At the DFT (r2SCAN) level, MgGaSe2Br [P6_3mc] shows a high-frequency dielectric constant ε∞ (r2SCAN) of 5.03. According to DFT (r2SCAN), Ag2In2GeS6 [Cc] has a high-frequency dielectric constant ε∞ (r2SCAN) of 6.20. According to DFT (r2SCAN), (NH4)2S4 [C2] has a high-frequency dielectric constant ε∞ (r2SCAN) of 3.42. According to DFT (r2SCAN), wolframite-type GaTaO4 has a high-frequency dielectric constant ε∞ (r2SCAN) of 4.63. At the DFT (r2SCAN) level, the cesium copper gold oxide Cs2CuAuO2 [Imm2] shows a high-frequency dielectric constant ε∞ (r2SCAN) of 3.97. At the DFT (r2SCAN) level, the rubidium aluminum fluoride RbAlF4 [P4/mbm] shows a high-frequency dielectric constant ε∞ (r2SCAN) of 2.04. According to DFT (r2SCAN), NaGe2N3 [Cmc2_1] has a high-frequency dielectric constant ε∞ (r2SCAN) of 4.74. According to DFT (r2SCAN), the rubidium potassium oxide RbKO [R-3m] has a high-frequency dielectric constant ε∞ (r2SCAN) of 3.09. At the DFT (r2SCAN) level, the potassium copper carbide K3CuC4 [Ibam] shows a high-frequency dielectric constant ε∞ (r2SCAN) of 2.83. According to DFT (r2SCAN), the strontium hafnium oxide SrHf4O9 [I-4] has a high-frequency dielectric constant ε∞ (r2SCAN) of 4.36. According to DFT (r2SCAN), Tl2HfO3 [Cmcm] has a high-frequency dielectric constant ε∞ (r2SCAN) of 5.55. According to DFT (r2SCAN), the magnesium indium fluoride MgIn2F4 [I4/mmm] has a high-frequency dielectric constant ε∞ (r2SCAN) of 4.25. According to DFT (r2SCAN), Sr2PI [R-3m] has a high-frequency dielectric constant ε∞ (r2SCAN) of 5.06. According to DFT (r2SCAN), LiGe2BN4 [Pc] has a high-frequency dielectric constant ε∞ (r2SCAN) of 5.05. According to DFT (r2SCAN), RbAl(SeO4)2 [C2/m] has a high-frequency dielectric constant ε∞ (r2SCAN) of 2.41. At the DFT (r2SCAN) level, the thallium chloride TlCl3 [C2/m] shows a high-frequency dielectric constant ε∞ (r2SCAN) of 3.74. According to DFT (r2SCAN), CsAlSiS4 [I-4] has a high-frequency dielectric constant ε∞ (r2SCAN) of 3.39. According to DFT (r2SCAN), LiSiBO4 [P3_121] has a high-frequency dielectric constant ε∞ (r2SCAN) of 2.54. At the DFT (r2SCAN) level, NaAu(CO3)2 [Cmme] shows a high-frequency dielectric constant ε∞ (r2SCAN) of 2.55. At the DFT (r2SCAN) level, BaBi2Ta2O9 [I4/mmm] shows a high-frequency dielectric constant ε∞ (r2SCAN) of 5.58. According to DFT (r2SCAN), the francium rubidium hafnium fluoride FrRbHfF6 [Cm] has a high-frequency dielectric constant ε∞ (r2SCAN) of 1.97. At the DFT (r2SCAN) level, MgP4 [C2/c] shows a high-frequency dielectric constant ε∞ (r2SCAN) of 9.15. At the DFT (r2SCAN) level, CsKPt3Se4 [Fmm2] shows a high-frequency dielectric constant ε∞ (r2SCAN) of 6.76. At the DFT (r2SCAN) level, the lithium chloride Li2Cl3 [C2/m] shows a high-frequency dielectric constant ε∞ (r2SCAN) of 2.99. According to DFT (r2SCAN), NaB2F7 [C2] has a high-frequency dielectric constant ε∞ (r2SCAN) of 1.64. At the DFT (r2SCAN) level, the lithium copper oxide Li5CuO4 [C2/m] shows a high-frequency dielectric constant ε∞ (r2SCAN) of 4.05. At the DFT (r2SCAN) level, the cesium beryllium fluoride CsBeF3 [Cmc2_1] shows a high-frequency dielectric constant ε∞ (r2SCAN) of 1.97. According to DFT (r2SCAN), the strontium copper fluoride Sr5Cu2F12 [I4/mmm] has a high-frequency dielectric constant ε∞ (r2SCAN) of 2.59. At the DFT (r2SCAN) level, the lead lanthanum selenide PbLa2Se4 [I-42d] shows a high-frequency dielectric constant ε∞ (r2SCAN) of 10.02. According to DFT (r2SCAN), the lithium lutetium antimonide Li6LuSb3 [R-3m] has a high-frequency dielectric constant ε∞ (r2SCAN) of 11.35. At the DFT (r2SCAN) level, the barium lead fluoride BaPb2F6 [I4/mmm] shows a high-frequency dielectric constant ε∞ (r2SCAN) of 2.84. According to DFT (r2SCAN), TlSbP2Se6 [P2_1] has a high-frequency dielectric constant ε∞ (r2SCAN) of 8.59.